First-principles data

## ZrO2 in the polar orthorhombic Pca2_1 phase, in-plane cell vectors of the polar phase's (011) plane scaled by -2% biaxial strain, own orientation of lowest energy
r²SCAN results
remark: not checked against measurements
energy relative to the polar orthorhombic Pca2_1 film: 0.0 meV per formula unit

## SiO2/Si0.75Ge0.25(001) stack with the Si0.75Ge0.25 coherently strained to silicon, Si atom (bonded to 3 Si at 2.32 to 2.37 Å and 1 Ge at 2.41 Å; 3.9 Å from the defect's centre; 6.3 Å into the Si0.75Ge0.25 from the interface) at a Ge vacancy (charge -2; 6.3 Å into the Si0.75Ge0.25 from the interface) in a stack
HSE06 ΔSCF results
remark: atoms' shifts narrowly missed their lab check; one small model of the interface; the alloy is an ordered stand-in; the frozen core made Si's shifts 12% too large in test molecules
Si 2p core-level shift (CLS) from the mean binding energy inside the Si0.75Ge0.25 in the absence of the defect: -0.86 eV

## aqueous cleavage of the Si-O bond of Si(OSiH3)2(O⁻)-OSiH3 (a cluster model of SiO2 in an alkali) by F⁻, 3 extra explicit H2O, [etchant] = 1 M, associative pathway
ωB97M-V/C-PCM//B3LYP-D4 results
remark: this method missed its lab check; a structure keeps a stray imaginary mode; continuum solvation is poor at so high a charge
effective activation Gibbs energy at 25 °C (maximum rise above the lowest preceding minimum, reactants included): 67.2 kJ/mol
base-10 logarithm of the per-bond Eyring rate in s⁻¹ at 25 °C and an etchant concentration of 1 mol L⁻¹: 1.0

## galena (lead sulphide) (Fm-3m), K interstitial (K_i), growth conditions chosen to minimise the dopant's formation energy, K chemical potential -1.47 eV referenced to the element
r²SCAN+rVV10 with HSE06 band edges results
remark: a lower state may be missing; not checked against measurements
formation energy at the VBM for charge state +1: 1.74 eV
defect formation energy at mid-gap: 2.14 eV

## monoclinic HfO2(001), hydroxylated, with 7.6 bridging OH groups per square nanometre, etch step *Hf + *OH + HF(g) + HF(g) → *Hf-F + HF(g) + H2O(g) (HF turning OH into H2O, with a second HF as the proton's relay), periodic surface cell, 1.06 nm² in area
r²SCAN+rVV10 results
zero-point energy correction to the co-adsorption energy of the reactant pair before reaction: 0.15 eV
zero-point contribution to the reaction energy with reactants and products both at infinite separation: 0.00 eV

## the reaction Ru(hfac)2(CO)2(g) + 8 chd(g) → Ru(s) + 9 C6H6(g) + 6 CO(g) + 12 HF(g), chd: 1,3-cyclohexadiene, hfac: hexafluoroacetylacetonate
r²SCAN+rVV10//rev-vdW-DF2 results
remark: this method missed its lab check, putting depositions too far uphill
reaction energy without zero-point or thermal corrections: -0.36 eV
Gibbs free energy of reaction at 200 °C and 1 bar partial pressure of each gas: -14.05 eV
Gibbs free energy of reaction at 300 °C and 1 bar partial pressure of each gas: -16.66 eV
Gibbs free energy of reaction at 400 °C and 1 bar partial pressure of each gas: -19.27 eV

## a C dangling bond (backed by three Si) with added OH near the interface of Al2O3 on 4H-SiC(0001), 1.1 Å into the 4H-SiC from interface 2, the C face, (000-1), of 4H-SiC against Al2O3
HSE results
remark: one site in one model; the passivant also bonds to other atoms; its depth differs with its charge
total spin magnetisation in charge state 0: 0.00 Bohr magnetons

## a free-standing (100) film of 6 cation layers cut from polar orthorhombic (Pca21) Hf0.5Zr0.5O2, polar axis c, Hf and Zr in alternate planes, 1×2 cell, bare, doped with 2 Dy for Hf and 1 O vacancy per 51 Å² cell, dopants in the middle layers
PBEsol on r²SCAN+rVV10 geometries results
remark: not checked against measurements; the doped film is only metastable; includes a rearrangement of a face; its sign can depend on which middle layer the dopants took
vacuum-level shift on doping at the face where the level was initially higher minus that at the face where it was initially lower: -0.38 eV

## anatase TiO2 (I41/amd), Co on Ti's site, net spin 3 μB at charge +2 and 2 μB at charge +1, in a metastable form at charge +1
r²SCAN results
remark: the same atoms are lower as another defect; the spin is unsure; the host itself traps this carrier about as well; this method missed its lab check
trap level Et − Ev (+2/+1): 0.14 eV
trap depth Ec − Et (+2/+1): 2.38 eV

## titanium monocarbide (Fm-3m), vacancy-mediated migration of Os, Ti-site substitutional–vacancy pair, vacancy also on the Ti site
RPBE on r²SCAN geometries results
remark: the same calculation in r2SCAN missed its lab check; a lower path may be missing
diffusion activation energy at constant vacancy concentration: 5.24 eV

## AlH(CH3)2* → Al(CH3)2* + H* on Al-precovered Al/Co-terminated CoAl(110) (14.3 Al/nm²), slab area 0.91 × 10⁻¹⁴ cm² per cell
optB88-vdW//rev-vdW-DF2 results
remark: the same calculation in rev-vdW-DF2 missed its lab check on clean surfaces' barriers; it may split as it lands
Ea from the adsorbed reactant: 0.17 eV

## TiAlN2 (I41/amd), I trapped at a vacancy of Al, I next to 6 N and 1 Ti, one Ti atom moved from its own site to a site of Al
r²SCAN results
partial charge on iodine from Bader analysis: 0.90 e
Bader atomic volume of iodine: 15.3 Å^3

## amorphous In-Ga-Zn oxide (In:Ga:Zn = 2:3:1), O atom (bonded to 2 In and 1 Ga at 1.84 to 2.10 Å), defect-free, quenched sample 6
r²SCAN with semicore states results
remark: such values missed their lab check; a learned potential made the glass
¹⁷O C_Q: 5.18 MHz

## α-Al2O3 (R-3c), Zr on Al's site, net spin 0 μB at charge +1 and 1 μB at charge 0
HSE results
remark: the carrier changes its orbital on the way; such barriers missed their lab check, and real ones can be far lower
Marcus barrier for electron capture in charge state +1: 0.14 eV

## the gas-phase protolysis BCl3 + PH3 → BCl2PH2 + HCl
ωB97X-D3(BJ) results
B–Cl bond distance (reacting bond, first reactant): 1.74 Å
Mayer bond order of the reacting B-Cl bond in the first reactant: 1.33
Hirshfeld atomic charge on boron in reactant 1: 0.16 e
reacting H-P bond distance in reactant 2: 1.42 Å
Mayer bond order of the reacting H-P bond in the second reactant: 0.98

## reaction AlH2(Cp)* → AlH(Cp)* + H* on Al-terminated NiAl(100)
harmonic transition-state theory on rev-vdW-DF2 results
remark: this method missed its lab check on barriers; an adsorbate's ring lies on the surface, and has nearly left its metal
base-10 logarithm of the forward reaction rate constant in s⁻¹ at 200 °C: 7.0
base-10 logarithm of the forward reaction rate constant in s⁻¹ at 300 °C: 8.1
base-10 logarithm of the forward reaction rate constant in s⁻¹ at 400 °C: 9.0
log10(k_rev/s⁻¹) at 300 °C, per site at unit coverages: 6.8